DFT results

Crystal & Symmetry & Case & Functional & Remark & Result \\
\hline
Ga2CuPS2 & #119 & [001] axis strained by +4.5%, remaining dimensions unchanged & r2SCAN meta-GGA & - & hole mass (harmonic mean over directions) 0.388 m_e; energy relative to the unstrained cell 14.05 meV/atom; uniaxial stress, positive in tension 5.081 GPa \\
ordered Sn0.5625Si0.4375 & #156 & pressure: 2 GPa & r2SCAN meta-GGA & - & change in volume -3.255 % \\
SbPS2Se2 & P1 & - & GW (G0W0@r2SCAN) & - & calculated band gap 1.82 eV \\
La2RbKO4 & #187 & - & DFT (PBEsol) & doubtful & mean electron effective mass 0.85 m_e \\
Sc2InTe & R-3m & - & HSE06 hybrid DFT & - & density of states within about 0.2 eV of the Fermi level 0.384 states/eV per atom; mean Fermi velocity 5.381 10⁵ m/s; shear modulus (Hill average) 29.49 GPa; Young's modulus (Hill average) 76.86 GPa; elastic constant C11 96.97 GPa; elastic constant C12 33.06 GPa \\
C4H10Br2CuN10 & #2 & - & rVV10 & - & largest spin moment on one atom 0.503 μB \\
NbTa2Hf3N6 & #156 & - & r2SCAN meta-GGA & - & lattice constant a 3.037 Å; lattice constant c 16.59 Å; density 13.46 g/cm³; mean distance to the nearest neighbour 2.215 Å \\
ZrSiS & #129 & (110) plane strained biaxially by -3%, remaining dimensions unchanged & r2SCAN meta-GGA & - & mean distance to the nearest neighbour 2.534 Å; shortest distance from Si to its first shell of neighbours 2.439 Å; longest distance from Si to its first shell of neighbours 2.762 Å \\
antiperovskite InSc3N & - & [001] axis strained by +1.5%, remaining dimensions unchanged & DFT (PBEsol) & - & density of states within about 0.2 eV of the Fermi level 0.474 states/eV per atom; energy relative to the unstrained cell 2.553 meV/atom; uniaxial stress, positive in tension 3.275 GPa \\
Ta3MgN & Cmcm & - & SOGGA11 & - & density of states within about 0.2 eV of the Fermi level 0.330 states/eV per atom \\
LuCl3 & #176 & same cell size and shape as NpCl3 & LMBJ & - & calculated band gap 6.00 eV \\
Sc2Ba2O5 & #12 & - & rigid-ion Morse (force field) & - & volume 16.7 Å³/atom \\
Ru2Hf2C3 & C2/m & - & rMS-RPBEl & - & density of states within about 0.2 eV of the Fermi level 0.492 states/eV per atom \\
Zn4Ru4MgLi3 & #8 & - & r2SCAN+D3(BJ)-ATM+SOC & - & density of states within about 0.4 eV of the Fermi level 0.453 states/eV per atom \\
Pb4ZnSeTe4 & Cm & - & revM06 & - & calculated band gap 1.67 eV \\
AlPd7 & #225 & - & GFN1-xTB (tight binding) & - & volume 15.4 Å³/atom \\
Cd3BeS2Se2 & #160 & - & DFT (PBEsol) & - & volume 23.6 Å³/atom \\
C14H22CuN4 & P-1 & at 1 GPa & r2SCAN+D3(BJ)-ATM & doubtful & hole mass (harmonic mean over directions) 6.314 m_e \\
Sn2NbSe2S4 & #12 & (001)-plane biaxial strain: +0.75% & DFT-LDA & - & calculated band gap 0.00 eV \\
InGeTe2 & #227 & - & r2SCAN meta-GGA & - & density of states within about 0.4 eV of the Fermi level 0.380 states/eV per atom; energy relative to the R-3m order 2.683 meV/atom \\
HgCd2BeS4 & #121 & - & PET-OMat-S (machine-learned potential) & - & formation energy -0.59 eV/atom \\
C6H12O6Re2S2 & #2 & pressure: 8 GPa & DD-PBE0 & - & calculated band gap 2.67 eV \\
HgPbTe2 & P-4m2 & - & DFT (PBEsol) & without LO-TO splitting & highest zone-center phonon frequency 117 cm-1 \\
RuPt2Ni2Ga5 & P4mm & at 4 GPa & MVS & - & density of states within about 0.2 eV of the Fermi level 0.355 states/eV per atom \\
SrVSbO6 & P1 & - & HSE06 hybrid DFT & - & onset of strong absorption (10 per μm) 3.888 eV; reflectance at 589 nm 12.48 %; refractive index at 589 nm 2.092; extinction coefficient at 589 nm 0.000; refractive index at 193 nm 2.150; extinction coefficient at 193 nm 0.959 \\
In2TaTi3C2 & #156 & - & r2SCAN meta-GGA & - & volume 15.1 Å³/atom \\
Ag2HgGeS4 & I-42m & - & vdW-DF & doubtful: the gap is so narrow that the bands may be crossed or inverted & calculated smallest direct gap 0.081 eV \\
C26H10N4 & #2 & pressure: 2 GPa & rVV10 & doubtful: the cell isn't fully relaxed; without LO-TO splitting & highest zone-center phonon frequency 3142 cm-1 \\
Ag2GeSTe2 & #36 & -1.6% [100] uniaxial strain & DFT (PBEsol) & - & volume 26.8 Å³/atom \\
HgZnBeSe3 & #8 & - & r2SCAN meta-GGA & - & hole mass (harmonic mean over directions) 0.305 m_e \\
Ti3PbO7 & #11 & [100] axis strained by -3%, remaining dimensions unchanged & HSE06 hybrid DFT & - & calculated smallest direct gap 3.599 eV \\
LiSbF6 & Fm-3m & - & HSE06 hybrid DFT & - & calculated smallest direct gap 7.463 eV \\